When diffusion of interstitial zirconium in Al2 O3 in R$\bar{3}$c (corundum, q = +2) is calculated with DFT-HSE06, the E$_{mig}$ along [0 0 1] is 2.86 eV.
When an oxygen substitutional on sulfur in Ga2 S3 in Imm2 (on the 2a site, fractional coordinates 0, 0, 0.24) is calculated with r2SCAN with HSE06 band edges, the number of unpaired electrons in the +1 charge state is 1, the number of unpaired electrons in the 0 charge state is 0.00 and the number of unpaired electrons in the -2 charge state is 0.00.
When the (001) surface of V2O5 in C2/m (ending in O over V) is calculated with DFT-r2SCAN, the surface energy σ is 0.13 J m⁻².
When Ag3 F8 Fe1 (100) in P1 (terminated by 4 F, with Ag$_2$Fe beneath, from the bulk band edges) is calculated with DFT-r2SCAN, the ionization potential is 8.35 eV.
We ran DFT-r2SCAN on the (100) surface of WMo5Al2 in P-4m2 (ending in Mo2Al over Mo) and found that its vacuum work function is 4.64 eV.
We ran DFT-r2SCAN on Ca2 Fe1 O6 Rh1 in P$\bar{1}$ and found that its magnetic moment is 0.20 μ_B/atom.
When Mn1 Pd2 (100) in Pnma (MnPd-terminated, with Pd beneath) is calculated with DFT-r2SCAN, the displacement of surface palladium atoms away from the middle of the slab is -0.13 Å and the displacement of surface manganese atoms away from the middle of the slab is -0.15 Å.
When Mg1 Pd1 Y1 (11$\bar{2}$0) in P$\bar{6}$2m (Mg-terminated, with 2 Y beneath) is calculated with DFT-r2SCAN, the vacuum work function is 3.10 eV.
When Au1 Sn1 Y1 (10$\bar{1}$2) in P6$_3$mc (terminated by half a plane of Au, with Sn beneath) is calculated with DFT-r2SCAN, the vacuum work function is 3.60 eV.
We ran PBE0 on a copper substitutional on zinc neighboring a silicon substitutional on zinc in zincite (ZnO) and found that its pair binding energy ($\mathrm{Cu_{Zn}}^{0}$ + $\mathrm{Si_{Zn}}^{2+}$ → ($\mathrm{Cu_{Zn}}$–$\mathrm{Si_{Zn}}$)$^{2+}$, positive means attraction) is 0.22 eV.
We ran DD-RSH-CAM on a vacancy on the arsenic sublattice in Al1 As2 K3 in P$\bar{1}$ (2i position, fractional coordinates 0.13, 0.91, 0.54) (remark: further charges may be stable) and found that its (3+/2+) defect level above the top of the valence band is 0.50 eV, its (3+/2+) defect level below the bottom of the conduction band is 1.10 eV, its (2+/+) defect level above the top of the valence band is 0.90 eV, its (2+/+) defect level below the bottom of the conduction band is 0.71 eV, its (+/0) defect level above the top of the valence band is 1.58 eV and its (+/0) defect level below the bottom of the conduction band is 0.03 eV.
When the (01-11) surface of Al4Cr2O9 in P-3c1 (ending in half a plane of O over Al, half a plane of O and O, from the bulk band edges) is calculated with r2SCAN+U, the electron affinity (EA) is 2.44 eV.
When a vacancy on the copper sublattice in Cu1 Li1 O1 in I4/mmm is calculated with r2SCAN with HSE06 band edges (remark: further charges may be stable), the number of unpaired electrons in the 0 charge state is 1 and the number of unpaired electrons in the -1 charge state is 0.00.
We ran r2SCAN+rVV10 on a neutral vacancy on the aluminum sublattice in ordered AlSb$_{0.25}$As$_{0.75}$ in P$\bar{4}$3m (Al-rich chemical potentials) and found that its ΔE$_f$ is 3.83 eV.
We ran r2SCAN+rVV10 with HSE06 band edges on a nitrogen substitutional on selenium in Ag2 Se3 Sn1 in Imm2 (on the 2b lattice site at 0, 0.5, 0.27) and found that its (0/−) defect level above the top of the valence band is 0.08 eV and its (0/−) defect level below the bottom of the conduction band is 0.03 eV.
When a fluorine substitutional on oxygen neighboring a vacancy on the titanium sublattice in anatase TiO$_2$ in I4$_1$/amd is calculated with DFT-HSE06 (remark: the host may rearrange around F_O–v_Ti(+1); the host may rearrange around F_O–v_Ti(0)), the metastable (+/0) defect level above the top of the valence band is 2.04 eV and the metastable (+/0) defect level below the bottom of the conduction band is 1.61 eV.
We ran r2SCAN+U on Cr1 O6 Se1 Y1 (10$\bar{1}$2) in P$\bar{3}$1c (O-terminated, with 2 O, O, CrSe and 2 O beneath) and found that its displacement of surface oxygen atoms away from the middle of the slab is -0.01 Å.
When a tin substitutional on bismuth in Bi1 Br1 O2 Sr1 in Cmcm is calculated with r2SCAN with HSE06 band edges, the (+/0) defect level above the top of the valence band is 1.49 eV, the (+/0) defect level below the bottom of the conduction band is 2.77 eV, the (0/−) defect level above the top of the valence band is 2.09 eV and the (0/−) defect level below the bottom of the conduction band is 2.16 eV.
When interstitial Bi in Bi2Pt2O7 in Fd-3m is calculated with r2SCAN with HSE06 band edges (remark: further charges may be stable), the number of unpaired electrons in the +3 charge state is 0.00, the number of unpaired electrons in the +2 charge state is 1 and the number of unpaired electrons in the +1 charge state is 2.
We ran r2SCAN with HSE06 band edges on interstitial silicon in N5 Si3 Y1 in P2$_1$2$_1$2$_1$ (at the chemical potential limit most favorable to the defect) and found that its E$_f$(q = -2, E$_F$ = E$_{VBM}$) is 12.92 eV.
When an iron substitutional on magnesium in ordered Mg$_{0.5}$Zn$_{0.5}$S in Pmc2$_1$ (at the chemical potential limit most favorable to the defect) is calculated with r2SCAN with HSE06 band edges, the E$_f$(q = +1, E$_F$ = E$_{VBM}$) is -1.21 eV, the E$_f$(q = 0, E$_F$ = E$_{VBM}$) is 0.23 eV and the E$_f$(q = -1, E$_F$ = E$_{VBM}$) is 3.71 eV.
We ran DFT-r2SCAN on Ca3 Ge2 P4 (10$\bar{1}$) in P2$_1$/c (Ge-terminated, with GeP beneath) and found that its displacement of surface germanium atoms away from the middle of the slab is -0.59 Å.
When Ge1 O4 Ti1 (010) in Cmmm (O-terminated, with TiGeO$_2$ beneath, from the bulk band edges) is calculated with DFT-r2SCAN, the ionization potential is 8.18 eV.
We ran r2SCAN with HSE06 band edges on a magnesium substitutional on gallium in Ga1 O5 Sr1 Ta1 in C2/c and found that its number of unpaired electrons in the +2 charge state is 1, its number of unpaired electrons in the +1 charge state is 0.00, its number of unpaired electrons in the 0 charge state is 1 and its number of unpaired electrons in the -1 charge state is 0.00.
When Ge on Se's site in Al2GeSe in I-42d (in the growth that favours it most) is calculated with r2SCAN with HSE06 band edges (remark: further charges may be stable), the formation energy ΔE$_f$ with the Fermi level at the center of the bandgap is 1.09 eV.
We ran r2SCAN+rVV10 on a neutral vacancy on the zinc sublattice in ordered ZnTe$_{0.5}$Se$_{0.5}$ in I$\bar{4}$2d (Zn-rich chemical potentials) and found that its ΔE$_f$ is 2.92 eV.
When the hydrogen interstitial in La1 Te3 Y1 in Cmcm is calculated with r2SCAN+rVV10 with HSE06 band edges, the (+/−) defect level above the top of the valence band is 0.27 eV and the (+/−) defect level below the bottom of the conduction band is 0.29 eV.
We ran PBE0 on C on Si's site next to a vacancy of O in alpha-quartz SiO2 in P3221 (remark: C_Si–v_O(0) may not be converged; C_Si–v_O(0) has rearranged away from the named sites) and found that its (0/−) defect level above the top of the valence band is 7.06 eV.
When a neutral Mg vacancy in LiMg2Tl in Fm-3m (Mg-rich) is calculated with DFT-r2SCAN, the E$_f$ (unrelaxed) is 0.37 eV.
When W on Zn's site in zinc-blende ZnSe in F-43m is calculated with DD-RSH-CAM, the emission FWHM at 300 K for electron capture in charge state +2 is 0.35 eV.
When B20 RuGe (100) (Ru-terminated, with Ge beneath) is calculated with DFT-r2SCAN, the vacuum work function is 4.60 eV.
We ran r2SCAN with HSE06 band edges on Ag on K's site in K2Ag4S3 in C2/m (site 4i at 0.31 0 0.16, in the growth that favours it most) and found that its formation energy ΔE$_f$ with the Fermi level at the center of the bandgap is 1.06 eV.